Calculated properties

DFT (r2SCAN) predicts that SrPt2Si2 [I4/mmm] has a magnetization M of 0.00 μB per atom.
DFT (r2SCAN) predicts that ThPoTe3 [P4/nmm] (wavelength: 1100, thickness: 10) has a lowest principal plasma energy of 0.17 eV, a R at 1100 nm of 61 %, a negative of the ratio of the real to the imaginary part of the permittivity at 1100 nm of 0.55, a CIELAB L* of 75, a CIELAB a* of 2 and a CIELAB yellow-blue coordinate b* of 7.
DFT (r2SCAN) predicts that La3Th5P8 [C2/m] has a formation energy from the elements of -1.79 eV atom⁻¹.
hybrid DFT (HSE06) predicts that Cs2AgMoCl6 [Fm-3m] has a site magnetic moment (max.) of 2.10 μ_B, a magnetisation μ0M of 0.00 T and an energy of the lowest non-ferromagnetic order relative to the ferromagnetic state of -2 meV per magnetic atom.